amorphous HfO2 with 6.7 OH per nm², then modified (OH replaced by F: 5.0 per nm²), recoil ejection of HfF from the surface, kick along the outward normal to the group HfF as a whole with ligands that it shared with its neighbours, which has 5 Hf-O and 1 F-Hf bonds to the surface and whose Hf lies 4.36 Å below the highest atom, 1.19 nm² cell at 0 K, one trajectory after a recoil of 26.71 eV, the departing fragment being the kicked atoms with any ligands that hung on them, less any that have broken away / r²SCAN molecular dynamics (remark: may be off, as the trajectory didn't conserve energy well; a learned potential made the glass) / Δz of the departing fragment at 94.3 fs: 3.53 angstrom / Δz of the departing fragment at 112.3 fs: 4.00 angstrom / Δz of the departing fragment at 136.3 fs: 4.53 angstrom / Δz of the departing fragment at 157.3 fs: 5.00 angstrom / Δz of the departing fragment at 181.3 fs: 5.51 angstrom / Δz of the departing fragment at 211.3 fs: 6.02 angstrom